Simulation summary

crystal; case; functional; remark; area-normalized excess energy ΔE/2A (average of both faces, relative to the crystal and free HF and H2O at 0 K) [J/m^2]; excess energy over the bulk monoclinic (P21/c) polymorph and free HF and H2O molecules at 0 K [meV per cation]
6-cation-layer unsupported (101) slab of polar Pmn2_1 HfO2; indexed with a = 3.4 Å, b = 5.1 Å, c = 3.8 Å, 1 × (adsorbed F⁻ on the P+ face, F_O on the P− face) per 26 Å² cell; HSE06 on r²SCAN+rVV10 geometries; "not checked against measurements; includes the effect of the field from its faces' net charge; it may have no barrier to the lower form; only metastable"; 1.145; 446.9